DFT results

Crystal & Space group & Theory & Energy of formation [eV per atom] & expt. \\
\hline
monoclinic AlInO3 & C2/m, #12 & SevenNet-l3i5 (machine-learned potential) & -2.27 & - \\
AlAs & - & SevenNet-0+D3(BJ) (machine-learned potential) & -0.43 & formation enthalpy -27 kcal/mol \\